{"formula": "(11-20)-oriented AlN surface", "case": "t_film = 7.8 Å", "xc": "PBE0@PBE", "calculated E_gap [eV]": 4.63, "experiment": "bulk AlN (wurtzite, P63mc): band gap = 6.2 eV (300 K, direct)"}
{"formula": "K5Cl3Br2", "sg": "C2/m", "xc": "DFT-PBE", "formation energy [eV atom⁻¹]": -1.94}